Compound & Case & Method & Remark & C_Q(¹⁷O) [MHz] \\
\hline
InGaZnO4 in a low-density amorphous state at 5.24 g/cm³ & O atom (bonded to 2 In and 1 Ga; 3.25 Å from the defect) at an O vacancy holding two H (charge 0; as two H on metals; the missing O was bonded to 2 Ga and 1 Zn; nearest metals Zn at 1.7 Å, Ga at 2.0 Å, Ga at 2.7 Å, Zn at 2.8 Å and Zn at 3.5 Å) & HSE06 on r²SCAN geometries & such values missed their lab check; a learned potential made the glass; includes a lasting rearrangement of the glass & 4.79 \\